First-principles data

Within GGA-PBEsol, the GeN2Sr6 (010) surface (space group C2/m, No. 12) (thickness t = 5.3 Å) is found to have a theoretical band gap of 0.0 eV.

The (110) surface of Si2GeSn (space group Fmm2) (13.0 Å film, hydrogen-capped) was studied in HSE, where its theoretical band gap equals 1.1 eV.

Within HSE, a (110) thin film of AlCo2Ir (ca. 7 Å thick, outermost aluminum exchanged for silver) is found to have a theoretical band gap of 0.0 eV.

Within HISS, CdO (space group I4/m, No. 87) is found to have a theoretical band gap of 2.3 eV. Experimentally, CdO (Fm-3m) has an optical gap of 2.5 eV (direct).